ion-pair production in the gas phase (e + SnF₃Cl → SnF₂Cl⁺ + F⁻ + e) by r2SCAN-D4//ωB97X-D3(BJ) (remark: not checked against measurements) → thermochemical threshold energy at 0 K 10.83 eV
gaseous SnH3F, name: fluorotrihydridotin by binary-encounter-Bethe (BEB) theory on Hartree-Fock orbitals with an ωB97M-V threshold → peak total electron-impact ionization cross section 5.69 Å²
the gas-phase reaction Ti(NEt2)4 + H2O → Ti(NEt2)3(OH) + HNEt2 by transition-state theory on ωB97M(2)//PBE0-D3(BJ) (remark: not checked against measurements; the barrier from the reactants' complex may be much higher) → log10 of the rate per molecule in s⁻¹ under 100 Pa of the co-reactant (200 °C) 0.3, log10 of the rate per molecule in s⁻¹ under 100 Pa of the co-reactant (300 °C) 0.5, log10 of the rate per molecule in s⁻¹ under 100 Pa of the co-reactant (400 °C) 0.6
Si0.5Ge0.5(100)-(2×1), with one H on each dimer atom, C atom (in C5H9N2, which has no bond to the surface; bonded to H and 2 N) of reacted 1,3-dimethylimidazol-2-ylidene (turned into C5H9N2 (with H from the slab, with no bond to the surface)), coverage 0.82 per nm² by PBEsol ΔSCF on r2SCAN+rVV10 geometries (remark: not checked against measurements; one random arrangement of the alloy; other products may be lower; a charge-transfer final state, so the main line may lie higher) → core-level C 1s binding-energy shift (relative to C bonded to 2 N in gaseous IMe) 0.96 eV
amorphous In-Ga-Zn oxide (In:Ga:Zn = 1:3:2), In atom (bonded to 4 O and 1 H; to 5 O without the defect; 2.12 Å from the defect) at an O vacancy holding one H (charge +1; as H on metal; the missing O was bonded to 1 In, 1 Ga and 2 Zn; nearest metals Ga at 1.8 Å, Zn at 1.9 Å, In at 2.4 Å, Zn at 2.6 Å and Ga at 3.6 Å) by LAK on r2SCAN geometries (remark: such values missed their lab check, which had only other elements; a learned potential made the glass) → quadrupole coupling C_Q of ¹¹⁵In -217 MHz
single Sb-for-Nb substitution 1.2 Å under the terminating Si plane of NbSi₂(101̄2), structural relaxation displaces antimony from the site by rev-vdW-DF2 (remark: this method missed its lab check on pure metals) → substitution energy (Sb taken from gaseous SbH3 minus 3/2 H2, Nb returned to solid Nb) 0.28 eV
a-Al₂O₃ with 7.2 F/nm², reaction aniline → NHPh* + H* (by N-H scission), in-plane cell area 1.11 nm², pressure of the gas 10 Pa by transition-state theory on ωB97M-V//r2SCAN+rVV10 (remark: r2SCAN+rVV10 missed its lab check on sticking probabilities; includes a rearrangement of the surface; one patch of a glass that a learned potential made; the slab has a lower form; with estimated vibrations) → log10 of the rate constant of the reaction from the adsorbed state in s⁻¹ (250 °C) -5.1
clean cubic TaN(100) in a distorted geometry, surface Ta atom (bonded to 5 N, and to 2 C of the adsorbate; 0.6 Å below the adsorbate-free surface's top heavy atom; one of 2 alike) beside intact adsorbed pyridine, 0.65 nm⁻² coverage by RPBE ΔSCF on r2SCAN+rVV10 geometries (remark: its lab check passed, but had no case like this; the thin slab distorts; the surface is metastable, as it has a lower form; the slab is probably too thin, so it may be 0.4 eV off) → core-level Ta 4f7/2 binding-energy shift (relative to the substrate's own line) -0.15 eV
beta-Ga₂O₃, oxygen-site carbon, 3-coordinate O site, mean O–Ga bond length 1.87 Å, spin-only moments 1 μB (charge +1) and 0 μB (charge 0) by HISS (remark: one charge is never the lowest (negative U); the host also self-traps holes; from an extrapolated curve; such barriers missed their lab check, and real ones can be far lower) → classical capture barrier from the configuration-coordinate curves (hole capture at charge 0) 0.32 eV
CH3F adsorbed on Mo/N-terminated β-Mo2N(001) by r2SCAN+rVV10//rev-vdW-DF2 (remark: the same calculation in rev-vdW-DF2 missed its lab check) → adsorption energy (negative if bound) -0.61 eV, formation energy (against CH4(g), HF(g) and H2(g)) 0.59 eV
isolated neutral Cr–Ta atom pair, lowest-energy state found, zero impact parameter, as a function of c.m. collision energy by scalar-relativistic LDA (remark: not checked against measurements) → distance of closest approach (at 300 eV) 0.830 Å, distance of closest approach (at 1000 eV) 0.625 Å, distance of closest approach (at 3000 eV) 0.4515 Å
gaseous SnH3(SH), name: trihydrido(sulfanyl)tin by ωB97X-D3(BJ) → Sn-H distance (center to ligand) 1.700 Å, Sn-S distance 2.388 Å, smallest H-Sn-H angle 110 degrees, largest H-Sn-H angle 111 degrees, smallest H-Sn-S angle 105 degrees, largest H-Sn-S angle 109 degrees